Relaxed structures from a DFT study of C2H4 adsorbed on fluorinated anatase TiO2(101), with 5.2 terminal F and 5.2 bridging F per nm²

They can include metastable forms and reference structures, such as a clean host or a free molecule. Learned potentials proposed many of the starting structures, and made any amorphous part.

A slab (C2F24H4O84Ti48), relaxed in r2SCAN+rVV10 with the first 42 atoms held:
162
Lattice="11.3252 0 0 0 10.2475 0 0 0 36" pbc="T T F"
F 3.767 3.546 5.002
F 7.538 3.544 5.002
F 11.314 3.545 5
F 1.879 8.669 5.002
F 5.65 8.667 5.001
F 9.429 8.669 5.001
F 3.764 1.224 6.089
F 7.542 1.224 6.09
F 11.317 1.224 6.089
F 1.877 6.347 6.089
F 5.652 6.347 6.089
F 9.429 6.348 6.089
Ti 3.766 3.128 6.697
Ti 7.542 3.128 6.697
Ti 11.317 3.127 6.695
Ti 1.878 8.25 6.697
Ti 5.652 8.25 6.696
Ti 9.428 8.251 6.696
O 1.878 3.411 6.979
O 5.653 3.412 6.982
O 9.428 3.411 6.98
O 3.765 8.535 6.982
O 7.541 8.535 6.98
O 11.316 8.536 6.98
O 3.765 4.921 7.495
O 7.541 4.921 7.494
O 11.316 4.92 7.494
O 1.878 10.044 7.495
O 5.653 10.044 7.493
O 9.428 10.045 7.494
Ti 3.766 0.142 7.724
Ti 7.541 0.141 7.724
Ti 11.317 0.142 7.724
Ti 1.879 5.265 7.725
Ti 5.654 5.265 7.725
Ti 9.43 5.266 7.725
O 3.767 1.957 8.402
O 7.542 1.957 8.403
O 11.316 1.958 8.403
O 1.879 7.081 8.402
O 5.655 7.081 8.403
O 9.43 7.081 8.403
O 1.878 4.925 9.568
O 5.653 4.925 9.568
O 9.429 4.925 9.568
O 3.766 10.049 9.567
O 7.54 10.048 9.567
O 11.316 10.049 9.567
Ti 3.766 1.676 10.265
Ti 7.541 1.676 10.264
Ti 11.316 1.676 10.264
Ti 1.879 6.8 10.265
Ti 5.654 6.8 10.265
Ti 9.429 6.8 10.265
O 1.879 2.019 10.468
O 5.654 2.019 10.469
O 9.429 2.019 10.469
O 3.766 7.143 10.467
O 7.542 7.143 10.468
O 11.317 7.143 10.468
O 3.766 3.509 11.025
O 7.541 3.509 11.025
O 11.316 3.509 11.025
O 1.879 8.633 11.024
O 5.654 8.632 11.025
O 9.429 8.633 11.025
Ti 1.879 3.855 11.223
Ti 5.654 3.855 11.223
Ti 9.429 3.854 11.221
Ti 3.767 8.978 11.22
Ti 7.541 8.979 11.221
Ti 11.317 8.979 11.221
O 3.766 0.588 11.906
O 7.541 0.589 11.907
O 11.316 0.589 11.907
O 1.88 5.713 11.907
O 5.654 5.713 11.907
O 9.429 5.712 11.907
O 1.877 3.556 13.096
O 5.654 3.556 13.095
O 9.428 3.554 13.095
O 3.766 8.678 13.094
O 7.541 8.679 13.095
O 11.317 8.679 13.095
Ti 3.766 0.286 13.774
Ti 7.541 0.287 13.774
Ti 11.316 0.287 13.774
Ti 1.879 5.41 13.775
Ti 5.654 5.409 13.775
Ti 9.429 5.41 13.775
O 1.878 0.633 13.977
O 5.654 0.633 13.976
O 9.429 0.635 13.976
O 3.767 5.759 13.977
O 7.542 5.757 13.978
O 11.317 5.758 13.977
O 3.765 2.122 14.532
O 7.541 2.121 14.54
O 11.317 2.121 14.54
O 1.879 7.245 14.54
O 5.654 7.246 14.539
O 9.429 7.245 14.537
Ti 9.429 2.459 14.748
Ti 3.767 7.584 14.748
Ti 7.542 7.583 14.748
Ti 11.317 7.583 14.748
Ti 1.879 2.458 14.75
Ti 5.653 2.458 14.75
O 1.884 4.346 15.432
O 5.652 4.346 15.431
O 9.431 4.347 15.429
O 3.766 9.471 15.429
O 7.544 9.47 15.429
O 11.314 9.47 15.429
O 1.886 2.188 16.61
O 5.643 2.187 16.606
O 9.428 2.192 16.61
O 3.768 7.316 16.611
O 7.542 7.314 16.61
O 11.315 7.315 16.609
Ti 1.881 4.031 17.264
Ti 5.655 4.029 17.262
Ti 9.43 4.035 17.261
Ti 3.768 9.161 17.261
Ti 7.54 9.158 17.261
Ti 11.316 9.159 17.261
O 3.768 4.355 17.531
O 7.543 4.372 17.504
O 11.317 4.367 17.509
O 1.879 9.493 17.508
O 5.654 9.493 17.506
O 9.429 9.489 17.514
O 3.767 0.755 18.046
O 7.542 0.755 18.03
O 11.315 0.756 18.026
O 1.881 5.878 18.022
O 5.652 5.877 18.033
O 9.43 5.879 18.037
Ti 1.878 1.034 18.331
Ti 5.654 1.034 18.339
Ti 9.428 1.035 18.325
Ti 3.767 6.162 18.322
Ti 7.541 6.158 18.325
Ti 11.318 6.159 18.323
F 1.854 2.933 18.91
F 5.705 2.929 18.902
F 9.427 2.941 18.907
F 3.769 8.071 18.904
F 7.537 8.062 18.908
F 11.321 8.062 18.907
F 1.857 0.591 20.021
F 5.666 0.579 20.024
F 9.429 0.617 20.02
F 0.007 5.733 20.018
F 7.534 5.731 20.019
F 3.75 5.777 20.026
H 2.806 3.674 21.544
C 3.587 2.943 21.721
H 5.175 4.329 21.688
H 3.275 1.912 21.841
C 4.862 3.297 21.801
H 5.642 2.567 21.985

A slab (C2F24H4O84Ti48), relaxed in r2SCAN+rVV10 with the first 42 atoms held:
162
Lattice="11.3252 0 0 0 10.2475 0 0 0 36" pbc="T T F"
F 3.767 3.546 5.002
F 7.538 3.544 5.002
F 11.314 3.545 5
F 1.879 8.669 5.002
F 5.65 8.667 5.001
F 9.429 8.669 5.001
F 3.764 1.224 6.089
F 7.542 1.224 6.09
F 11.317 1.224 6.089
F 1.877 6.347 6.089
F 5.652 6.347 6.089
F 9.429 6.348 6.089
Ti 3.766 3.128 6.697
Ti 7.542 3.128 6.697
Ti 11.317 3.127 6.695
Ti 1.878 8.25 6.697
Ti 5.652 8.25 6.696
Ti 9.428 8.251 6.696
O 1.878 3.411 6.979
O 5.653 3.412 6.982
O 9.428 3.411 6.98
O 3.765 8.535 6.982
O 7.541 8.535 6.98
O 11.316 8.536 6.98
O 3.765 4.921 7.495
O 7.541 4.921 7.494
O 11.316 4.92 7.494
O 1.878 10.044 7.495
O 5.653 10.044 7.493
O 9.428 10.045 7.494
Ti 3.766 0.142 7.724
Ti 7.541 0.141 7.724
Ti 11.317 0.142 7.724
Ti 1.879 5.265 7.725
Ti 5.654 5.265 7.725
Ti 9.43 5.266 7.725
O 3.767 1.957 8.402
O 7.542 1.957 8.403
O 11.316 1.958 8.403
O 1.879 7.081 8.402
O 5.655 7.081 8.403
O 9.43 7.081 8.403
O 1.878 4.925 9.568
O 5.653 4.925 9.568
O 9.429 4.925 9.568
O 3.766 10.049 9.567
O 7.54 10.049 9.567
O 11.316 10.049 9.567
Ti 3.766 1.677 10.264
Ti 7.541 1.676 10.264
Ti 11.316 1.677 10.264
Ti 1.879 6.8 10.265
Ti 5.654 6.8 10.265
Ti 9.429 6.799 10.265
O 1.879 2.02 10.468
O 5.654 2.02 10.468
O 9.429 2.019 10.468
O 3.766 7.143 10.467
O 7.542 7.143 10.468
O 11.317 7.143 10.468
O 3.766 3.509 11.026
O 7.541 3.509 11.025
O 11.316 3.509 11.025
O 1.879 8.633 11.023
O 5.654 8.632 11.024
O 9.429 8.633 11.025
Ti 1.878 3.855 11.223
Ti 5.654 3.855 11.223
Ti 9.429 3.855 11.222
Ti 3.767 8.978 11.219
Ti 7.542 8.979 11.221
Ti 11.317 8.979 11.221
O 3.766 0.589 11.905
O 7.541 0.589 11.907
O 11.317 0.589 11.906
O 1.88 5.713 11.907
O 5.654 5.713 11.908
O 9.429 5.712 11.907
O 1.877 3.556 13.096
O 5.655 3.556 13.096
O 9.429 3.554 13.095
O 3.766 8.678 13.093
O 7.541 8.679 13.094
O 11.318 8.679 13.094
Ti 3.766 0.287 13.772
Ti 7.541 0.287 13.774
Ti 11.316 0.287 13.774
Ti 1.879 5.409 13.775
Ti 5.654 5.409 13.775
Ti 9.429 5.41 13.775
O 1.878 0.634 13.976
O 5.654 0.634 13.976
O 9.429 0.636 13.975
O 3.767 5.759 13.977
O 7.541 5.757 13.978
O 11.317 5.757 13.978
O 3.766 2.122 14.532
O 7.541 2.122 14.54
O 11.317 2.122 14.54
O 1.879 7.246 14.539
O 5.654 7.246 14.538
O 9.429 7.245 14.536
Ti 9.429 2.46 14.749
Ti 3.767 7.585 14.746
Ti 7.542 7.583 14.748
Ti 11.317 7.583 14.748
Ti 1.88 2.458 14.75
Ti 5.653 2.458 14.75
O 1.884 4.346 15.433
O 5.65 4.346 15.433
O 9.43 4.347 15.429
O 3.766 9.472 15.427
O 7.545 9.47 15.428
O 11.313 9.47 15.428
O 1.888 2.188 16.609
O 5.644 2.188 16.609
O 9.429 2.192 16.61
O 3.767 7.317 16.61
O 7.543 7.314 16.609
O 11.316 7.314 16.609
Ti 1.88 4.028 17.264
Ti 5.653 4.028 17.264
Ti 9.429 4.035 17.262
Ti 3.766 9.163 17.259
Ti 7.541 9.159 17.26
Ti 11.317 9.159 17.26
O 3.767 4.354 17.535
O 7.542 4.368 17.507
O 11.317 4.368 17.508
O 1.879 9.495 17.503
O 5.654 9.495 17.503
O 9.429 9.488 17.514
O 3.766 0.755 18.05
O 7.542 0.756 18.026
O 11.315 0.756 18.027
O 1.881 5.878 18.026
O 5.652 5.878 18.026
O 9.429 5.879 18.037
Ti 1.878 1.033 18.337
Ti 5.655 1.033 18.337
Ti 9.428 1.035 18.324
Ti 3.767 6.165 18.319
Ti 7.539 6.158 18.323
Ti 11.319 6.158 18.323
F 1.843 2.929 18.91
F 5.693 2.929 18.909
F 9.43 2.94 18.907
F 3.766 8.075 18.902
F 7.536 8.063 18.906
F 11.322 8.063 18.906
F 1.855 0.574 20.021
F 5.678 0.573 20.021
F 9.428 0.617 20.019
F 0.005 5.733 20.018
F 7.529 5.733 20.018
F 3.767 5.788 20.024
H 2.56 4.026 21.535
H 5.019 4.07 21.546
C 3.141 3.137 21.75
C 4.467 3.161 21.757
H 2.588 2.232 21.97
H 5.051 2.277 21.982

A slab (C2F24H4O84Ti48), relaxed in r2SCAN+rVV10 with the first 42 atoms held:
162
Lattice="11.3252 0 0 0 10.2475 0 0 0 36" pbc="T T F"
F 3.767 3.546 5.002
F 7.538 3.544 5.002
F 11.314 3.545 5
F 1.879 8.669 5.002
F 5.65 8.667 5.001
F 9.429 8.669 5.001
F 3.764 1.224 6.089
F 7.542 1.224 6.09
F 11.317 1.224 6.089
F 1.877 6.347 6.089
F 5.652 6.347 6.089
F 9.429 6.348 6.089
Ti 3.766 3.128 6.697
Ti 7.542 3.128 6.697
Ti 11.317 3.127 6.695
Ti 1.878 8.25 6.697
Ti 5.652 8.25 6.696
Ti 9.428 8.251 6.696
O 1.878 3.411 6.979
O 5.653 3.412 6.982
O 9.428 3.411 6.98
O 3.765 8.535 6.982
O 7.541 8.535 6.98
O 11.316 8.536 6.98
O 3.765 4.921 7.495
O 7.541 4.921 7.494
O 11.316 4.92 7.494
O 1.878 10.044 7.495
O 5.653 10.044 7.493
O 9.428 10.045 7.494
Ti 3.766 0.142 7.724
Ti 7.541 0.141 7.724
Ti 11.317 0.142 7.724
Ti 1.879 5.265 7.725
Ti 5.654 5.265 7.725
Ti 9.43 5.266 7.725
O 3.767 1.957 8.402
O 7.542 1.957 8.403
O 11.316 1.958 8.403
O 1.879 7.081 8.402
O 5.655 7.081 8.403
O 9.43 7.081 8.403
O 1.878 4.925 9.568
O 5.653 4.925 9.568
O 9.429 4.925 9.567
O 3.766 10.049 9.567
O 7.54 10.048 9.567
O 11.316 10.049 9.567
Ti 3.766 1.676 10.265
Ti 7.541 1.676 10.264
Ti 11.316 1.676 10.264
Ti 1.878 6.8 10.265
Ti 5.654 6.8 10.265
Ti 9.428 6.8 10.265
O 1.879 2.019 10.468
O 5.654 2.019 10.469
O 9.429 2.019 10.469
O 3.766 7.143 10.467
O 7.541 7.143 10.469
O 11.316 7.143 10.468
O 3.766 3.509 11.025
O 7.541 3.509 11.025
O 11.316 3.509 11.025
O 1.878 8.633 11.024
O 5.653 8.632 11.025
O 9.428 8.633 11.025
Ti 1.878 3.855 11.222
Ti 5.654 3.855 11.222
Ti 9.429 3.854 11.221
Ti 3.766 8.978 11.22
Ti 7.541 8.979 11.221
Ti 11.316 8.979 11.221
O 3.766 0.588 11.906
O 7.541 0.589 11.907
O 11.316 0.589 11.907
O 1.878 5.713 11.907
O 5.652 5.713 11.908
O 9.428 5.712 11.907
O 1.878 3.556 13.094
O 5.655 3.556 13.096
O 9.428 3.554 13.095
O 3.766 8.678 13.094
O 7.54 8.679 13.095
O 11.316 8.679 13.094
Ti 3.766 0.286 13.774
Ti 7.541 0.287 13.774
Ti 11.316 0.287 13.774
Ti 1.878 5.409 13.775
Ti 5.653 5.41 13.775
Ti 9.428 5.41 13.775
O 1.878 0.633 13.976
O 5.654 0.633 13.977
O 9.428 0.635 13.976
O 3.765 5.759 13.977
O 7.54 5.758 13.977
O 11.316 5.757 13.977
O 3.767 2.122 14.532
O 7.54 2.121 14.54
O 11.316 2.121 14.539
O 1.878 7.246 14.539
O 5.653 7.245 14.54
O 9.428 7.245 14.537
Ti 1.879 2.458 14.75
Ti 5.653 2.458 14.75
Ti 9.428 2.459 14.748
Ti 3.765 7.584 14.747
Ti 7.54 7.583 14.748
Ti 11.316 7.583 14.748
O 1.88 4.346 15.431
O 5.648 4.346 15.432
O 9.426 4.347 15.429
O 3.766 9.471 15.429
O 7.543 9.47 15.429
O 11.313 9.47 15.429
O 1.889 2.187 16.605
O 5.646 2.188 16.61
O 9.429 2.192 16.61
O 3.764 7.316 16.611
O 7.542 7.314 16.609
O 11.315 7.314 16.609
Ti 1.877 4.029 17.261
Ti 5.651 4.031 17.263
Ti 9.427 4.035 17.26
Ti 3.764 9.161 17.261
Ti 7.541 9.159 17.261
Ti 11.317 9.158 17.261
O 3.763 4.355 17.531
O 7.54 4.367 17.509
O 11.313 4.372 17.503
O 1.878 9.493 17.506
O 5.653 9.493 17.508
O 9.428 9.489 17.514
O 3.765 0.755 18.046
O 7.542 0.756 18.027
O 11.315 0.755 18.029
O 1.879 5.877 18.032
O 5.651 5.878 18.023
O 9.426 5.879 18.037
Ti 1.877 1.034 18.338
Ti 5.654 1.034 18.33
Ti 9.429 1.036 18.325
Ti 3.764 6.161 18.322
Ti 7.538 6.158 18.324
Ti 11.315 6.158 18.324
F 1.824 2.929 18.901
F 5.677 2.934 18.91
F 9.431 2.941 18.907
F 3.763 8.071 18.904
F 7.536 8.062 18.907
F 11.32 8.062 18.907
F 1.864 0.578 20.023
F 5.674 0.594 20.021
F 9.429 0.617 20.02
F -0.001 5.731 20.019
F 7.526 5.733 20.018
F 3.781 5.775 20.026
H 4.693 3.644 21.536
C 3.899 2.925 21.705
H 2.337 4.339 21.699
H 4.194 1.887 21.81
C 2.631 3.3 21.796
H 1.839 2.582 21.973

A slab (C2F24H4O84Ti48), relaxed in r2SCAN+rVV10 with the first 42 atoms held:
162
Lattice="11.3252 0 0 0 10.2475 0 0 0 36" pbc="T T F"
F 3.767 3.546 5.002
F 7.538 3.544 5.002
F 11.314 3.545 5
F 1.879 8.669 5.002
F 5.65 8.667 5.001
F 9.429 8.669 5.001
F 3.764 1.224 6.089
F 7.542 1.224 6.09
F 11.317 1.224 6.089
F 1.877 6.347 6.089
F 5.652 6.347 6.089
F 9.429 6.348 6.089
Ti 3.766 3.128 6.697
Ti 7.542 3.128 6.697
Ti 11.317 3.127 6.695
Ti 1.878 8.25 6.697
Ti 5.652 8.25 6.696
Ti 9.428 8.251 6.696
O 1.878 3.411 6.979
O 5.653 3.412 6.982
O 9.428 3.411 6.98
O 3.765 8.535 6.982
O 7.541 8.535 6.98
O 11.316 8.536 6.98
O 3.765 4.921 7.495
O 7.541 4.921 7.494
O 11.316 4.92 7.494
O 1.878 10.044 7.495
O 5.653 10.044 7.493
O 9.428 10.045 7.494
Ti 3.766 0.142 7.724
Ti 7.541 0.141 7.724
Ti 11.317 0.142 7.724
Ti 1.879 5.265 7.725
Ti 5.654 5.265 7.725
Ti 9.43 5.266 7.725
O 3.767 1.957 8.402
O 7.542 1.957 8.403
O 11.316 1.958 8.403
O 1.879 7.081 8.402
O 5.655 7.081 8.403
O 9.43 7.081 8.403
O 1.878 4.925 9.567
O 5.654 4.925 9.568
O 9.429 4.925 9.568
O 3.766 10.049 9.567
O 7.54 10.048 9.567
O 11.316 10.049 9.567
Ti 3.766 1.676 10.264
Ti 7.541 1.676 10.264
Ti 11.316 1.676 10.264
Ti 1.878 6.8 10.265
Ti 5.654 6.8 10.265
Ti 9.429 6.8 10.265
O 1.879 2.019 10.468
O 5.654 2.019 10.468
O 9.429 2.019 10.469
O 3.766 7.143 10.468
O 7.541 7.143 10.468
O 11.316 7.143 10.468
O 3.766 3.509 11.024
O 7.541 3.509 11.025
O 11.316 3.509 11.025
O 1.878 8.633 11.024
O 5.654 8.632 11.025
O 9.429 8.633 11.024
Ti 1.879 3.854 11.221
Ti 5.654 3.855 11.222
Ti 9.429 3.855 11.222
Ti 3.766 8.979 11.221
Ti 7.541 8.978 11.22
Ti 11.316 8.979 11.221
O 3.766 0.589 11.906
O 7.542 0.588 11.906
O 11.317 0.589 11.906
O 1.878 5.712 11.906
O 5.654 5.713 11.907
O 9.428 5.713 11.907
O 1.879 3.555 13.094
O 5.653 3.556 13.094
O 9.43 3.556 13.095
O 3.766 8.679 13.094
O 7.541 8.678 13.094
O 11.315 8.679 13.094
Ti 3.766 0.287 13.774
Ti 7.541 0.286 13.773
Ti 11.316 0.287 13.774
Ti 1.878 5.41 13.774
Ti 5.653 5.409 13.775
Ti 9.428 5.41 13.775
O 1.878 0.635 13.975
O 5.654 0.633 13.976
O 9.429 0.633 13.977
O 3.766 5.757 13.977
O 7.541 5.759 13.976
O 11.315 5.758 13.977
O 3.766 2.121 14.539
O 7.542 2.122 14.531
O 11.316 2.121 14.54
O 1.878 7.245 14.537
O 5.653 7.246 14.538
O 9.428 7.245 14.539
Ti 1.879 2.46 14.748
Ti 5.655 2.458 14.75
Ti 9.428 2.458 14.749
Ti 3.766 7.583 14.748
Ti 7.541 7.584 14.747
Ti 11.316 7.583 14.748
O 1.876 4.347 15.428
O 5.656 4.346 15.431
O 9.423 4.346 15.432
O 3.763 9.47 15.429
O 7.542 9.471 15.428
O 11.318 9.47 15.429
O 1.879 2.192 16.609
O 5.664 2.187 16.605
O 9.422 2.188 16.61
O 3.766 7.314 16.609
O 7.539 7.316 16.611
O 11.317 7.314 16.609
Ti 1.878 4.035 17.26
Ti 5.653 4.029 17.261
Ti 9.427 4.031 17.263
Ti 3.767 9.158 17.26
Ti 7.54 9.161 17.261
Ti 11.316 9.159 17.261
O 3.764 4.372 17.502
O 7.539 4.355 17.531
O 11.315 4.367 17.509
O 1.879 9.489 17.514
O 5.653 9.493 17.506
O 9.428 9.493 17.508
O 3.765 0.755 18.028
O 7.54 0.756 18.045
O 11.317 0.756 18.026
O 1.877 5.879 18.037
O 5.655 5.877 18.032
O 9.426 5.878 18.022
Ti 1.879 1.035 18.324
Ti 5.653 1.034 18.337
Ti 9.429 1.034 18.33
Ti 3.766 6.158 18.324
Ti 7.54 6.161 18.322
Ti 11.313 6.158 18.323
F 1.881 2.941 18.907
F 5.599 2.929 18.901
F 9.453 2.934 18.91
F 3.77 8.062 18.907
F 7.539 8.071 18.904
F 11.311 8.062 18.907
F 1.879 0.617 20.02
F 5.64 0.579 20.023
F 9.449 0.593 20.02
F 3.775 5.731 20.018
F 11.301 5.733 20.017
F 7.557 5.776 20.025
H 8.478 3.654 21.536
C 7.688 2.931 21.706
H 6.119 4.337 21.696
H 7.988 1.895 21.813
C 6.418 3.3 21.796
H 5.63 2.578 21.973
